Q: What does r2SCAN give for ZnCdS2 [R3m, no. 160] (ε_[0001] = -2.4%, uniaxial)?
A: The mean transverse strain is 0.776 %.

Q: What does PBEsol give for NbTiSr2O6 [P4/mmm, no. 123] (ε_[001] = -1.6%, uniaxial)?
A: The mean transverse strain is 0.330 %.

Q: What does PBEsol give for α-quartz GeO2 (ε_[1-100] = +1.5%, uniaxial)?
A: The mean transverse strain is -0.378 %.

Q: What does PBE+D3(BJ) give for SnNCl [P3m1] (-3% uniaxial strain along [1-100])?
A: The mean transverse strain is 1.446 %.

Q: What does PBEsol give for NbTaAg2O6 [R-3, no. 148] (ε_[0001] = -1%, uniaxial)?
A: The mean transverse strain is 0.374 %.

Task: estimate the PBEsol result for t-HfO2 (ε_[001] = +1%, uniaxial).
Answer: mean transverse strain -0.107 %

Q: What does PBE+D3(BJ) give for VSn2S3Se3 [P3m1] (-2.4% uniaxial strain along [1-100])?
A: The mean transverse strain is 0.769 %.

Task: estimate the PBEsol result for NiPt2Co6Fe5 [P4mm, no. 99] (ε_[110] = +3%, uniaxial).
Answer: mean transverse strain -0.924 %